Calculated properties

We ran r2SCAN on AlP₂O₆F (space group #15) and found that its density is 2.74 g/cm³.